First-principles data

| crystal | space group | system | method | remark | N(E) within ~0.4 eV of E_F [states/eV per atom] |
|---|---|---|---|---|---|
| Nb-Mo compound Nb9Mo7 | Pm-3m | Hf_Nb (next to 7 Mo and 1 Nb), on 1 of 18 sublattice sites | HISS | - | 0.707 |
| Sc-Ru-Cu-Zn compound Sc4RuCu2Zn | R-3m | neutral V_Ru, supercell of 32 atoms | r2SCAN+rVV10 | - | 0.687 |
| lanthanum rhodium aluminum germanide La2Rh4AlGe3 | P-4m2 | neutral V_Rh (site 3 of 3), supercell of 30 atoms | N12 | - | 0.648 |
| Yb-Hg compound YbHg2 | P6/mmm | Ta_Yb, on 1 of 12 sublattice sites | HSE06 hybrid DFT | doubtful | 0.392 |